DFT results

r2SCANh predicts that ZnSnSb2 in I-42d (at 1 GPa) has a calculated direct band gap of 0.708 eV. When ZnSnSb2 (chalcopyrite, I-42d) at ambient pressure is measured, the band gap is 0.4 eV (298 K).

PBEsol predicts that HgZn2Se3 in Immm (at 5 GPa) has a lattice constant a of 3.734 Å, a unit-cell edge length b of 5.308 Å, a c-axis lattice parameter of 11.39 Å, a mass density of 8.356 g/cm³, a mean nearest-neighbor separation of 2.584 Å and a shortest Se nearest-neighbour distance of 2.549 Å.